First-principles data

When rhombohedral Pb2Si3CGe4 (R3m, rhombohedral) (P = 3 GPa) is calculated with DFT-PBEsol, the unit-cell parameter a is 3.864 Å, the lattice constant c is 49.64 Å, the volumetric mass density is 6.218 g/cc, the ⟨dNN⟩ is 2.300 Å, the d_min(Ge–first shell) is 2.342 Å and the maximum distance from Ge to its first-shell neighbors is 2.604 Å.

When monoclinic GaCuMg4O6 (P2/m, monoclinic) (P = 4 GPa) is calculated with DFT-PBEsol, the volume is 9.3 Å³ per atom.

We ran DFT-r2SCAN on a sheet of InGaSe2 (+1.5% biaxial strain in its plane) and found that its hole effective mass mh* harmonically averaged over directions is 2.550 mₑ, its E(ε) − E(0) is 4.220 meV per atom and its mean in-plane stress (σxx + σyy)/2 (negative in compression) is 1.267 N/m.

We ran DFT-PBE on NdFe4Co5Si4 (I4/mcm) and found that its volume is 12.4 Å³ per atom.

When Re2SSe3 (P3m1) is calculated with DFT (LDA), the electronic DOS in a window of about ±0.2 eV centered on the Fermi energy is 0.720 states/eV per atom.

When AlGaZnO4 (Imma) is calculated with SevenNet-0 (machine-learned potential), the ΔHf is -2.23 eV per atom.

When monoclinic Pt4MoTaSi6 (Pm, monoclinic) (uniaxial strain ε = +1.6% along [001]) is calculated with DFT-PBE, the volume is 15.3 Å³ per atom.

We ran DFT-PBE on SnPb2Ge3 (I-4m2) and found that its volumetric mass density is 6.438 g/cc, its ⟨dNN⟩ is 2.747 Å, its unit-cell parameter a is 4.497 Å, its lattice constant c is 19.16 Å and its average nearest-neighbor distance at the 4-coordinate Pb site is 2.778 Å.

When monoclinic SnHfSr2O6 (C2/m, monoclinic) is calculated with HSE06@PBE, the theoretical band gap Eg is 5.95 eV.

When tetragonal ScInN2 (P-4m2, tetragonal) (biaxial ε∥ = -0.5%, (001) plane) is calculated with DFT-PBEsol, the theoretical minimum direct band gap is 1.914 eV.

When orthorhombic CSiO4 (C222_1, orthorhombic) is calculated with MACE-MPA-0 (machine-learned potential), the bulk elastic modulus is 54 GPa.

When SiGe (I-4m2) is calculated with PW91, the theoretical minimum direct band gap is 0.580 eV.